diamond-cubic Ge, carbon-phosphorus pair (C(Ge)–P(Ge)), C3v-symmetric defect of charge -1, computed at the measured unit-cell dimensions by r²SCAN → mean C–Ge distance over 3 neighbors of the defect C atom in a 64-site cell with one k-point 1.963 Å, mean P–Ge distance over 3 neighbors of the defect P atom in a 64-site cell with one k-point 2.375 Å, total spin magnetic moment 0 μB